{"formula": "(010)-oriented VTiO₄ surface", "sg": "Pc", "case": "slab thickness = 9.1 Å", "xc": "PBE", "net magnetic moment [μB per atom]": 0.2}
{"formula": "CuSiO₃", "sg": "Pmma", "case": "freestanding sheet, 2 monolayers", "xc": "PBE+D3(BJ)", "remark": "not the ground state", "net magnetic moment [μB per atom]": 0.2}
{"formula": "(110)-oriented Ni₂Fe₃ surface", "sg": "I4/mmm", "case": "slab thickness = 7.1 Å", "xc": "r2SCAN", "net magnetic moment [μB per atom]": 2.0}
{"formula": "GaVO₃", "sg": "R32", "xc": "LDA", "net magnetic moment [μB per atom]": 0.4}